| Compound | Space group | Functional | Remark | Calculated electronic gap between occupied and empty levels [eV] |
|---|---|---|---|---|
| WMo2VTe8 | P3m1 | DFT-LDA | doubtful: the moment doesn't fit the electron count, so bands are partly filled on this k-mesh | 0.000 |
| FrTlCl3 | R-3 | HSE | - | 2.161 |